Simulation summary

When YTiZrIr2 (space group I-4m2) is calculated with HSE06 hybrid DFT, the volume is 20.5 Å3/atom.

When AuCu2Al3 (space group P4/mmm) is calculated with DFT (PBEsol), the volume is 14.1 Å3/atom.

We ran MACE-MPA-0 (machine-learned potential) on tetragonal GaCoRuZr (space group P-42m, tetragonal) and found that its volume is 14.8 Å3/atom.

We ran MACE-MPA-0 (machine-learned potential) on cubic Co7Zr4Ge6 (space group Im-3m, cubic) and found that its volume is 14.6 Å3/atom.

When Pt2NiZn (space group Pmmm) (no spin) is calculated with DFT (PBEsol), the volume is 13.4 Å3/atom.

We ran DFT (PBEsol) on monoclinic Mn6S4SeTe (space group Cm, monoclinic) (ε_[001] = +1.5%, uniaxial) (remark: not the ground state) and found that its volume is 22.3 Å3/atom.

We ran DFT (PBEsol) on SrScSb (space group I4/mmm) and found that its volume is 29.2 Å3/atom.

We ran r2SCAN meta-GGA on orthorhombic CuFeSi (space group Cmcm, orthorhombic) and found that its volume is 11.6 Å3/atom.